According to rev-vdW-DF2, Hf2ZrS3Se3 (space group #156) ((0001) biaxial strain, ε = -0.75%) has an energy relative to the unstrained cell of 1.257 meV/atom and a mean in-plane stress, positive in tension of -0.967 GPa.
According to LAK, Zn2PbSn (space group Pm) (+2% biaxial strain in the (001) plane, other dimensions held) has a density of states within about 0.2 eV of the Fermi level of 0.377 states/eV per atom and a mean Fermi velocity of 11.44 10⁵ m/s.
According to HSE06@PBE, an isolated sheet of ZrPtS4 (uniaxial strain of +1% in the sheet plane, transverse to the shortest primitive vector) has a calculated band gap of 1.53 eV.
According to optB88-vdW, Si3P4 (space group #176) (under 3 GPa) has a volume of 21.6 Å³ per atom.
According to HSEsol, a sheet of SnSSe has a calculated smallest direct gap of 1.262 eV.
At the r²SCAN level, ScTa (space group #123) shows a density of states within about 0.2 eV of the Fermi level of 1.001 states/eV per atom and a mean Fermi velocity of 3.671 10⁵ m/s.
At the PBE level, cubic VC shows a bulk modulus of 307 GPa.
According to PBEsol, TaNb2CN2 (space group #71) has an energy of formation of -1.02 eV per atom.